DFT results

| Formula | Functional | Remark | Enthalpy of reaction at 298 K [kJ/mol] | ΔG of reaction at 100 °C and 1 bar [kJ/mol] | ΔG of reaction at 200 °C and 1 bar [kJ/mol] | ΔG of reaction at 300 °C and 1 bar [kJ/mol] | ΔG of reaction at 400 °C and 1 bar [kJ/mol] |
|---|---|---|---|---|---|---|---|
| gas-phase proton-transfer reaction PtF6 + CH3CH2OH → Pt(CH3CH2O)F5 + HF | ωB97M-V//ωB97X-D3(BJ) | this method missed its lab check on transition metals' reaction enthalpies; strong spin-orbit coupling is left out | -172.3 | -171.5 | -171.1 | -170.9 | -170.8 |